Calculated properties

PBE gives orthorhombic Mg1 O2 Zn1(100) in Pmmn (d_slab = 7.6 Å) an average nearest-neighbor distance ⟨d_NN⟩ of 2.060 Å, a distance between the top and bottom atomic planes of the slab of 6.100 Å and a shortest interatomic contact of 2.003 Å. PBE gives tetragonal Cr1 N2 Ti1(110) in P4/mmm (d_slab = 6.3 Å) an average nearest-neighbor distance ⟨d_NN⟩ of 2.065 Å, a distance between the top and bottom atomic planes of the slab of 4.275 Å and a shortest interatomic contact of 1.985 Å. PBEsol predicts that orthorhombic Co1 Cu1 Ni1(010) in Imm2 (d_slab = 3.5 Å) has an average nearest-neighbor distance ⟨d_NN⟩ of 2.383 Å, a distance between the top and bottom atomic planes of the slab of 2.052 Å and a shortest interatomic contact of 2.350 Å. PBEsol gives tetragonal Ge2 Ni2 Sr1(100) in I4/mmm (d_slab = 8.3 Å) an average nearest-neighbor distance ⟨d_NN⟩ of 2.455 Å, a distance between the top and bottom atomic planes of the slab of 6.513 Å and a shortest interatomic contact of 2.277 Å. r2SCAN+rVV10 predicts that a 2D sheet of monoclinic Mo1 Se2 Te2 Zr1 in Pm (1L) has an average nearest-neighbor distance ⟨d_NN⟩ of 2.664 Å, a vertical distance between the top and bottom atoms of 4.052 Å, a unit cell dimension a of 3.228 Å and a unit-cell edge length b of 6.465 Å. PBE gives wurtzite copper(I) iodide(10-10) in P63mc (d_slab = 14.9 Å) an average nearest-neighbor distance ⟨d_NN⟩ of 2.600 Å, a distance between the top and bottom atomic planes of the slab of 12.70 Å and a shortest interatomic contact of 2.521 Å. PBEsol gives cubic iron(111) in Fm-3m (d_slab = 9.8 Å) (remark: doubtful) an average nearest-neighbor distance ⟨d_NN⟩ of 2.349 Å, a distance between the top and bottom atomic planes of the slab of 7.723 Å and a shortest interatomic contact of 2.335 Å. PBEsol predicts that potassium chloride(001) (d_slab = 6.2 Å) has an average nearest-neighbor distance ⟨d_NN⟩ of 3.081 Å, a distance between the top and bottom atomic planes of the slab of 3.133 Å and a shortest interatomic contact of 3.081 Å. PBEsol predicts that hexagonal Ba3 Ga1 N3(0001) in P63/m (d_slab = 8.5 Å) has an average nearest-neighbor distance ⟨d_NN⟩ of 2.233 Å, a distance between the top and bottom atomic planes of the slab of 5.732 Å and a shortest interatomic contact of 1.918 Å. PBE gives α-cristobalite silica(001) (d_slab = 10.7 Å) an average nearest-neighbor distance ⟨d_NN⟩ of 1.600 Å, a distance between the top and bottom atomic planes of the slab of 9.861 Å and a shortest interatomic contact of 1.523 Å. PBE predicts that the (110) surface of LuAuSn in F-43m (4.7 Å film) has an average nearest-neighbor distance ⟨d_NN⟩ of 2.793 Å, a distance between the top and bottom atomic planes of the slab of 2.609 Å and a shortest interatomic contact of 2.730 Å. PBEsol predicts that rhombohedral Hg2 Se1 Te1(11-20) in R3m (d_slab = 4.5 Å) has an average nearest-neighbor distance ⟨d_NN⟩ of 2.633 Å, a distance between the top and bottom atomic planes of the slab of 2.951 Å and a shortest interatomic contact of 2.584 Å. PBEsol predicts that orthorhombic hafnium titanate(110) in Pmc21 (d_slab = 3.6 Å) has an average nearest-neighbor distance ⟨d_NN⟩ of 1.868 Å, a distance between the top and bottom atomic planes of the slab of 2.509 Å and a shortest interatomic contact of 1.831 Å. r²SCAN gives the (110) surface of zircon-type LuVO4 in I41/amd (7.5 Å film) an average nearest-neighbor distance ⟨d_NN⟩ of 1.793 Å, a distance between the top and bottom atomic planes of the slab of 6.894 Å and a shortest interatomic contact of 1.697 Å. PBEsol predicts that trigonal Pt1 Se1 Te1(11-20) in P3m1 (d_slab = 9.8 Å) has an average nearest-neighbor distance ⟨d_NN⟩ of 2.496 Å, a distance between the top and bottom atomic planes of the slab of 7.505 Å and a shortest interatomic contact of 2.429 Å. PBE+D3(BJ) predicts that a 2D sheet of rhombohedral S1 Sb2 Se1 Te1 in R3m (layer count 3) has an average nearest-neighbor distance ⟨d_NN⟩ of 2.824 Å, a vertical distance between the top and bottom atoms of 25.92 Å and a mean layer spacing of 9.449 Å. PBEsol predicts that monoclinic Au5 Li2(110) in C2/m (d_slab = 8.0 Å) has an average nearest-neighbor distance ⟨d_NN⟩ of 2.701 Å, a distance between the top and bottom atomic planes of the slab of 7.297 Å and a shortest interatomic contact of 2.664 Å. PBEsol gives the (001) surface of HfPdSi in Pnma (3.8 Å film) an average nearest-neighbor distance ⟨d_NN⟩ of 2.462 Å, a distance between the top and bottom atomic planes of the slab of 2.140 Å and a shortest interatomic contact of 2.358 Å. PBEsol predicts that tetragonal N2 Ti1 Zr1(110) in P4/mmm (d_slab = 6.6 Å) has an average nearest-neighbor distance ⟨d_NN⟩ of 2.134 Å, a distance between the top and bottom atomic planes of the slab of 4.583 Å and a shortest interatomic contact of 1.995 Å. PBEsol gives orthorhombic Ni3 Ru1(100) in Pmmn (d_slab = 4.1 Å) an average nearest-neighbor distance ⟨d_NN⟩ of 2.413 Å, a distance between the top and bottom atomic planes of the slab of 2.095 Å and a shortest interatomic contact of 2.393 Å. PBEsol gives orthorhombic Al3 P1 Sb2(100) in Imm2 (d_slab = 8.4 Å) an average nearest-neighbor distance ⟨d_NN⟩ of 2.453 Å, a distance between the top and bottom atomic planes of the slab of 7.033 Å and a shortest interatomic contact of 2.325 Å. PBE predicts that hexagonal niobium disilicide(0001) (d_slab = 8.8 Å) has an average nearest-neighbor distance ⟨d_NN⟩ of 2.581 Å, a distance between the top and bottom atomic planes of the slab of 6.648 Å and a shortest interatomic contact of 2.557 Å. PBEsol gives tetragonal iridium oxide(100) in P42/mnm (d_slab = 4.5 Å) an average nearest-neighbor distance ⟨d_NN⟩ of 1.950 Å, a distance between the top and bottom atomic planes of the slab of 4.056 Å and a shortest interatomic contact of 1.948 Å. PBEsol predicts that FeB-type titanium monosilicide(010) in Pnma (d_slab = 5.4 Å) has an average nearest-neighbor distance ⟨d_NN⟩ of 2.431 Å, a distance between the top and bottom atomic planes of the slab of 3.857 Å and a shortest interatomic contact of 2.361 Å.